Computed values

[harmonic transition-state theory on r²SCAN+rVV10//rev-vdW-DF2] the reaction HCOOH* → HCO* + OH* on Ir(111) precovered with 3.1 acac per nm², 1.61 nm² cell, acac: acetylacetonate (remark: the same calculation in rev-vdW-DF2 missed its lab check on clean surfaces' barriers; the layer has a lower arrangement that the search missed; counts from the reactant's rearranged layer; the top may be too high, as its layer is in a higher form than the reactant's; the search may have missed a lower arrangement of the layer; any barrier to entering the layer is left out): decadic logarithm of the reactive sticking coefficient at 300 °C in the absence of blocking by the layer = -3.7
[harmonic transition-state theory on RPBE//rev-vdW-DF2] Ru(C₆H₆)(chd)* → Ru(cyclo[CCHCHCHCHCH])(chd)* + H* on Ru(0001) with 7.5 CO/nm² preadsorbed, 1.59 nm² cell, chd: 1,3-cyclohexadiene (remark: any barrier to entering the layer is left out): decadic logarithm of the reactive sticking coefficient at 300 °C in the absence of blocking by the layer = -21.1
[harmonic transition-state theory on r²SCAN+rVV10//rev-vdW-DF2] the reaction Rh(C2H4)2(Cp)* → Rh(C2H4)2* + (Cp)* on Rh(111) precovered with 1.9 (Cp) per nm², 1.57 nm² cell (remark: the same calculation in rev-vdW-DF2 missed its lab check on clean surfaces' barriers; the energy of spin polarization is rev-vdW-DF2's; any barrier to entering the layer is left out; only an estimate, as no saddle converged; the slab's lower magnetic state isn't used; may be too fast, as any rise to the separated fragments isn't counted): decadic logarithm of the reactive sticking coefficient at 300 °C in the absence of blocking by the layer = -0.8
[harmonic transition-state theory on RPBE//rev-vdW-DF2] surface reaction NH₃_ads → NH₂_ads + H_ads on Mo(110) with 3.6 × 10¹⁴ cm⁻² of preadsorbed PF₃, 1.12 nm² cell (remark: any barrier to entering the layer is left out): decadic logarithm of the reactive sticking coefficient at 300 °C in the absence of blocking by the layer = -3.7